Simulation summary

According to r²SCAN, an O atom (bonded to 1 In, 1 Ga and 2 Zn; 2.85 Å from the defect) at an O vacancy holding one H (charge +1; as H on metal; the missing O was bonded to 1 In, 1 Ga and 1 Zn; nearest metals Ga at 1.6 Å, Zn at 2.0 Å, In at 2.4 Å, Zn at 3.5 Å and Zn at 3.7 Å) in amorphous 2:1:2 indium-gallium-zinc oxide (remark: not checked against measurements; a learned potential made the glass; without the cell's charged background, about 0.2 eV higher per unit of positive charge; with the core hole its sign may differ) has an initial-state O 1s binding-energy shift (relative to its element's mean in the defect-free film) of 0.49 eV and an initial-state O 1s binding-energy shift (relative to the same atom without the defect) of 0.14 eV.

According to PBEsol, the band of the Si-N stretch of NH2 bonded to Si (mixed with the bend of CH bonded to two C and Hf; motion of the slab's own bonds; one mode per cell) at the reacting site after the step N-H* + Hf(MeCp)2Me(OMe) → N-Hf(MeCp)2(OMe)* + CH4 on β-Si3N4(0001) with surface densities of 6.0 nm⁻² for NH2 and 6.0 nm⁻² for NH (slab model with a cell area of 1.5 nm²) (remark: such values missed their lab check in r2SCAN+rVV10; the product may have lower forms) has a harmonic wavenumber of 824 cm-1.